Calculated properties

When a silicon monovacancy in 4H-SiC (4H structure, spin-1 center with net charge -2, k site of the Si sublattice, roughly Cs symmetry) is calculated with hybrid DFT (HSE06) (remark: not fully relaxed), the summed spin population Σρ(C) is 1.93 electrons and the summed spin population Σρ(Si) is 0.07 electrons.